LBO (LBO) | r²SCAN | electron hopping barrier 0.60 eV
Bi3Ni2 (C2/m), (100) surface, slab: large | r²SCAN | adsorption energy of H by r2SCAN 0.493 eV | adsorption energy of CO by r2SCAN -0.05 eV | adsorption energy of H less that of CO by r2SCAN 0.55 eV
CrOF (Pmmn) | r²SCAN | volume 11.1 Å³/atom
columbium | r²SCAN | mean energy of a set of vacancies 2.93 eV
BiO(CH4N2)(CH4PO3N2)(CH5PO3N2)2(OH)2 (P1) | HSE06+D3 | calculated band gap with spin-orbit coupling 3.81 eV | density 2.46 g/cm³ | energy above competing phases 225 meV/atom
AlMoSi (P3212) | r²SCAN | volume 14.2 Å³/atom
Cu2AgSbSe4 (I-4) | r2SCAN+rVV10 | magnetic moment 0.00 μB/atom
NiPrGe2 (Cmcm), (110) surface, NM calculation | r²SCAN | surface energy 1.21 J/m2
Ba3AlO5 (I4/mcm) | r²SCAN | density 5.65 g/cm³ | energy above competing phases 55 meV/atom | cohesive energy 5.50 eV/atom | states at Fermi level 0.51 per eV per atom
MoTiN2 (P4/mmm) | r²SCAN | density 7.23 g/cm³ | energy above competing phases 195 meV/atom | cohesive energy 6.02 eV/atom | states at Fermi level 0.47 per eV per atom
Y2(SO4)3 (R-3c) | an optimally tuned hybrid (PBE-based, with a spin-orbit correction) | calculated excess of the least direct gap over the band gap, by the optimally tuned hybrid 0.00 eV
zircon-type ScVO4 (I41/amd), gap: G0W0, wavelength: 589, thickness: 500 | r²SCAN | calculated Kane energy of the transition across the least direct gap 0.00 eV
Al16Pd7Hf6 (Fm-3m) | r2SCAN+rVV10 | bulk modulus 146 GPa
D03 W3Ta | r2SCAN+rVV10 | magnetic moment 0.00 μB/atom
Ni3AlO6 (P-3m1) | a learned potential, on slabs that it relaxed and DFT didn't | mean surface energy of the equilibrium shape, from slabs that a learned potential relaxed and DFT didn't 1.081 J/m² | share of the equilibrium shape on its main form of face, from slabs that a learned potential relaxed and DFT didn't 38 % | flatness of the equilibrium shape, from slabs that a learned potential relaxed and DFT didn't 1.32 | elongation of the equilibrium shape, from slabs that a learned potential relaxed and DFT didn't 1 | sphericity of the equilibrium shape, from slabs that a learned potential relaxed and DFT didn't 0.88
NbMn7Na32O32 (P1) | r2SCAN+U (remark: the magnetic order is undecided) | magnetic moment 0.31 μB/atom
PrTeI (Pmmn), interstitial phosphorus atom (P(i)) | r2SCAN+rVV10, against HSE06's band edges (remark: 4f levels left out) | defect's donor level, below the conduction-band bottom 1.16 eV | defect's acceptor level, above the valence-band top 1.24 eV | defect's deepest level, from the nearer band edge 1.04 eV
cubic double perovskite strontium aluminum niobate | r²SCAN | bulk modulus 185 GPa
Ag2HgGeTe2S2 (C2) | r²SCAN | formation energy -0.18 eV/atom
delta-gallium monoselenide (P63mc), phosphorus-for-selenium substitution (P(Se)) | r2SCAN+rVV10, against HSE06's band edges | defect's acceptor level, above the valence-band top 0.09 eV | defect's deepest level, from the nearer band edge 0.09 eV
Ca5Ir3O12 (P-62m), neutral O vacancy, O-rich | r²SCAN | formation energy 3.52 eV
Al24Ti7Li (P4/mmm) | r²SCAN | bulk modulus 108 GPa
roquesite (copper indium disulfide), (110) surface | r2SCAN+rVV10 | semilocal ionisation energy 5.22 eV | semilocal electron affinity 4.71 eV [experiment: CuInS2 (I-42d): ionisation energy 5.05 eV; CuInS2 (chalcopyrite, I-42d): electron affinity 4.04 eV]
MgCu2GeTe4 (I-42m) | r²SCAN | bulk modulus 50 GPa